{"compound": "C2H6(ads) → 2 CH3(ads) on Ru(10-15)", "method": "harmonic transition-state theory on r2SCAN+rVV10//rev-vdW-DF2", "remark": "the same calculation in rev-vdW-DF2 missed its lab check on barriers", "log10 of the forward rate constant in s⁻¹ (200 °C)": -2.4, "log10 of the forward rate constant in s⁻¹ (300 °C)": 0.2, "log10 of the forward rate constant in s⁻¹ (400 °C)": 2.1, "log10 of the backward rate constant in s⁻¹ (300 °C, per site at unit coverages)": -6.3, "log10 of the reaction probability per collision from the gas (300 °C)": -8.8}